First-principles data

| formula | case | theory | remark | quadrupolar coupling C_Q(²H) [MHz] | electric field gradient asymmetry parameter |
|---|---|---|---|---|---|
| amorphous InGaZnO4 (cooled at 3 K/ps) | H atom (neighbours In at 1.90 Å (which has 5 O), Zn at 1.92 Å (4 O); nearest O at 2.67 and 2.79 Å) at interstitial H (charge -1; as H on metal; nearest metals In at 1.9 Å, Zn at 1.9 Å, Zn at 2.5 Å, In at 3.2 Å and In at 3.3 Å) | HSE06 on r²SCAN geometries | such values missed their lab check, which had only other elements; a learned potential made the glass; usually not the lowest form at this charge; includes a lasting rearrangement of the glass | 0.047 | 0.26 |
| amorphous gallium-zinc oxide (1:5 Ga:Zn) | H atom (neighbours Zn at 1.72 Å (which has 3 O), Zn at 1.75 Å (3 O), Zn at 2.00 Å (2 O); nearest O at 2.49 and 2.79 Å) at an O vacancy holding one H (charge -1; as H on metal; the missing O was bonded to 4 Zn; nearest metals Zn at 1.4 Å, Zn at 1.6 Å, Zn at 1.8 Å, Zn at 2.2 Å and Zn at 3.6 Å) | HSE06 on r²SCAN geometries | such values missed their lab check, which had only other elements; a learned potential made the glass; metals trap two of the electrons, and in HSE06 such forms are almost never as stable as charge +1 | -0.040 | 0.15 |
| amorphous phase of In-Ga-Zn-O with 1:1:4 cation stoichiometry | H atom (neighbours Zn at 1.65 Å (which has 3 O), Zn at 1.77 Å (4 O); nearest O at 2.55 and 2.66 Å) at an O vacancy holding one H (charge -1; as H on metal; the missing O was bonded to 4 Zn; nearest metals Zn at 1.9 Å, Zn at 2.1 Å, Zn at 2.1 Å, Zn at 2.8 Å and Zn at 3.0 Å) | r²SCAN | such values missed their lab check, which had only other elements; a learned potential made the glass; it may ionize in a larger cell; metals trap two of the electrons, and in HSE06 such forms are almost never as stable as charge +1 | 0.052 | 0.63 |
| amorphous gallium-zinc oxide (2:1 Ga:Zn) | H atom (neighbours Ga at 1.74 Å (which has 4 O), Ga at 1.78 Å (4 O); nearest O at 2.50 and 2.57 Å) at an O vacancy holding two H (charge +2; as one H on metal and a hydroxyl; the missing O was bonded to 3 Ga; nearest metals Ga at 1.6 Å, Ga at 2.0 Å, Ga at 2.7 Å, Ga at 3.4 Å and Ga at 3.4 Å) | r²SCAN | such values missed their lab check, which had only other elements; a learned potential made the glass; includes a lasting rearrangement of the glass | 0.063 | 0.21 |
| amorphous phase of In-Ga-Zn-O with 2:2:1 cation stoichiometry | H atom (neighbours In at 1.98 Å (which has 4 O), Ga at 2.11 Å (4 O), In at 2.17 Å (6 O); nearest O at 2.36 and 2.41 Å) at interstitial H (charge -1; as H on metal; nearest metals In at 2.0 Å, Ga at 2.1 Å, In at 2.2 Å, Ga at 2.6 Å and Ga at 3.0 Å) | LAK on r²SCAN geometries | such values missed their lab check, which had only other elements; a learned potential made the glass; usually not the lowest form at this charge; the sign means little, as η is near 1 | 0.014 | 0.91 |
| amorphous In-Zn oxide (In:Zn = 1:3) | H atom (neighbours Zn at 1.71 Å (which has 3 O), Zn at 1.72 Å (3 O); nearest O at 2.79 and 2.88 Å) at an O vacancy holding one H (charge -1; as H on metal; the missing O was bonded to 1 In and 3 Zn; nearest metals Zn at 2.0 Å, Zn at 2.1 Å, Zn at 2.4 Å, In at 2.5 Å and Zn at 3.1 Å) | r²SCAN | such values missed their lab check, which had only other elements; a learned potential made the glass; it may ionize in a larger cell; metals trap two of the electrons, and in HSE06 such forms are almost never as stable as charge +1; includes a lasting rearrangement of the glass | 0.041 | 0.77 |
| amorphous phase of In-Ga-Zn-O with 1:1:2 cation stoichiometry | H atom (of a hydroxyl; nearest O at 0.998 and 1.76 Å; its O has Ga at 1.94 Å (which has 4 O), Zn at 2.05 Å (4 O), Zn at 2.21 Å (5 O)) at interstitial H (charge +1; as a hydroxyl; nearest metals Ga at 2.4 Å, Zn at 2.5 Å, Zn at 2.6 Å, Zn at 2.8 Å and Ga at 2.9 Å) | r²SCAN | such values missed their lab check, which had only other elements; a learned potential made the glass | 0.199 | 0.03 |
| amorphous In-Ga-Zn oxide (In:Ga:Zn = 3:2:1) | H atom (neighbours In at 1.87 Å (which has 5 O), In at 2.00 Å (5 O); nearest O at 2.47 and 2.51 Å) at interstitial H (charge -1; as H on metal; nearest metals In at 1.9 Å, In at 2.0 Å, Ga at 2.8 Å, Ga at 3.0 Å and In at 3.5 Å) | LAK on r²SCAN geometries | such values missed their lab check, which had only other elements; a learned potential made the glass; the structure isn't a minimum in HSE06; usually not the lowest form at this charge | 0.039 | 0.74 |
| amorphous In-Zn oxide (In:Zn = 1:5) | H atom (of a hydroxyl; nearest O at 0.967 and 2.44 Å; its O has Zn at 1.96 Å (which has 4 O), Zn at 1.97 Å (4 O)) at interstitial H (charge -1; as a hydroxyl; nearest metals Zn at 2.4 Å, Zn at 2.4 Å, Zn at 2.6 Å, Zn at 2.8 Å and Zn at 2.9 Å) | r²SCAN | such values missed their lab check, which had only other elements; a learned potential made the glass; it may ionize in a larger cell; metals trap two of the electrons, and in HSE06 such forms are almost never as stable as charge +1; includes a lasting rearrangement of the glass | 0.300 | 0.03 |
| amorphous phase of In-Ga-Zn-O with 2:1:3 cation stoichiometry | H atom (neighbours Zn at 1.55 Å (which has 2 O), Zn at 2.04 Å (4 O); nearest O at 2.74 and 2.79 Å) at an O vacancy holding two H (charge 0; as two H on metals; the missing O was bonded to 1 In and 2 Zn; nearest metals Zn at 2.2 Å, In at 2.2 Å, Zn at 2.4 Å, In at 2.9 Å and Zn at 3.2 Å) | HSE06 on r²SCAN geometries | such values missed their lab check, which had only other elements; a learned potential made the glass | 0.076 | 0.19 |
| amorphous In-Ga oxide (In:Ga = 1:2) | H atom (neighbours Ga at 1.59 Å (which has 3 O), In at 2.31 Å (5 O); nearest O at 2.60 and 2.70 Å) at an O vacancy holding two H (charge +2; as one H on metal and a hydroxyl; the missing O was bonded to 1 In and 2 Ga; nearest metals Ga at 1.8 Å, In at 2.1 Å, Ga at 2.2 Å, In at 3.3 Å and Ga at 3.6 Å) | r²SCAN | such values missed their lab check, which had only other elements; a learned potential made the glass; the structure isn't a minimum in HSE06 | 0.071 | 0.09 |
| amorphous phase of In-Ga-Zn-O with 2:1:2 cation stoichiometry | H atom (neighbours In at 1.86 Å (which has 5 O), In at 1.96 Å (5 O); nearest O at 2.63 and 2.71 Å) at interstitial H (charge -1; as H on metal; nearest metals In at 1.9 Å, In at 2.0 Å, Zn at 3.1 Å, Zn at 3.3 Å and Zn at 3.5 Å) | LAK on r²SCAN geometries | such values missed their lab check, which had only other elements; a learned potential made the glass; usually not the lowest form at this charge; includes a lasting rearrangement of the glass | 0.069 | 0.07 |
| amorphous phase of In-Ga-Zn-O with 1:3:6 cation stoichiometry | H atom (of a hydroxyl; nearest O at 0.989 and 1.62 Å; its O has Zn at 1.99 Å (which has 5 O), Zn at 2.00 Å (5 O), Ga at 2.21 Å (5 O)) at interstitial H (charge -1; as a hydroxyl; nearest metals Zn at 2.4 Å, Zn at 2.4 Å, Zn at 2.6 Å, Ga at 2.7 Å and Ga at 2.8 Å) | LAK on r²SCAN geometries | such values missed their lab check, which had only other elements; a learned potential made the glass; metals trap two of the electrons, and in HSE06 such forms are almost never as stable as charge +1; includes a lasting rearrangement of the glass | 0.210 | 0.06 |
| amorphous indium-zinc oxide (2:1 In:Zn) | H atom (neighbours In at 1.84 Å (which has 5 O), In at 2.17 Å (4 O); nearest O at 2.44 and 2.71 Å) at an O vacancy holding one H (charge +1; as H on metal; the missing O was bonded to 4 In; nearest metals In at 2.1 Å, In at 2.2 Å, In at 2.6 Å, In at 3.0 Å and In at 3.5 Å) | LAK on r²SCAN geometries | such values missed their lab check, which had only other elements; a learned potential made the glass | 0.050 | 0.15 |
| amorphous gallium-zinc oxide (1:1 Ga:Zn) | H atom (neighbours Zn at 1.56 Å (which has 3 O); nearest O at 2.53 and 2.73 Å) at an O vacancy holding two H (charge 0; as two H on metals; the missing O was bonded to 2 Ga and 2 Zn; nearest metals Ga at 1.9 Å, Zn at 2.3 Å, Zn at 2.7 Å, Zn at 3.0 Å and Ga at 3.0 Å) | HSE06 on r²SCAN geometries | such values missed their lab check, which had only other elements; a learned potential made the glass | 0.070 | 0.03 |
| amorphous In-Ga-Zn oxide (In:Ga:Zn = 5:1:6) | H atom (neighbours Ga at 1.67 Å (which has 3 O), In at 1.83 Å (5 O); nearest O at 2.29 and 2.63 Å) at an O vacancy holding one H (charge -1; as H on metal; the missing O was bonded to 1 In, 1 Ga and 2 Zn; nearest metals Zn at 1.9 Å, Ga at 1.9 Å, In at 2.2 Å, Zn at 2.3 Å and Zn at 3.4 Å) | HSE06 on r²SCAN geometries | such values missed their lab check, which had only other elements; a learned potential made the glass; it may ionize in a larger cell; metals trap two of the electrons, and in HSE06 such forms are almost never as stable as charge +1 | 0.090 | 0.19 |